First-principles data

According to LDA, barium (space group I4/mmm) has a density of states within about 0.4 eV of the Fermi level of 1.137 states/eV per atom, a shear modulus (Hill average) of 11.38 GPa, a Young's modulus (Hill average) of 25.92 GPa, an energy relative to the bcc structure of -4.04 meV/atom and a Poisson's ratio (Hill average) of 0.139. Experimentally, Ba (Im-3m) has a shear modulus of 5 GPa. Experimentally, Ba (bcc, Im-3m) has a Young's modulus of 12.8 GPa (300 K, annealed) and a Poisson's ratio of 0.28 (polycrystal, derived from measured elastic moduli).

At the PBE level, MoVSe$_4$ (space group Pc) shows a density of states within about 0.4 eV of the Fermi level of 0.710 states/eV per atom, a spin polarisation near the Fermi level of 25.15 % and a largest spin moment on one atom of 1.336 μB.

At the PBE level, Nb$_4$CoSi (space group P4/mcc) shows a density of states within about 0.4 eV of the Fermi level of 0.937 states/eV per atom.

According to revPBE+D3(BJ), Ag$_{10}$Cu$_2$Sn$_3$Sb (space group Pm) (+1.6% uniaxial strain along [010]) has a density of states within about 0.4 eV of the Fermi level of 0.263 states/eV per atom.

According to LDA, Si2CGe (space group P3m1) (+1% biaxial strain in the (0001) plane) has a density of states within about 0.4 eV of the Fermi level of 0.220 states/eV per atom.

At the revTPSS level, Hf$_3$Ni$_2$Si$_3$ (space group Cmcm) (+1.6% biaxial strain in the (010) plane) shows a density of states within about 0.4 eV of the Fermi level of 0.536 states/eV per atom.

At the PBE level, Co$_4$Ag$_3$Al$_7$ (space group P3m1) (on the lattice of Co4Cu3Al7) shows a density of states within about 0.4 eV of the Fermi level of 0.589 states/eV per atom and a largest spin moment on one atom of 0.918 μB.

According to PBEsol, MoGe2 (space group Pnma) has a density of states within about 0.4 eV of the Fermi level of 0.144 states/eV per atom.